Compound; Space group; Method; Theoretical density [g/cc]; Energy above the convex hull of competing phases [meV/atom]; Cohesive energy [eV per atom]
monoclinic ordered Hf0.5Zr0.5O2; No. 6; r2SCAN meta-GGA; 8.19; 37; 7.64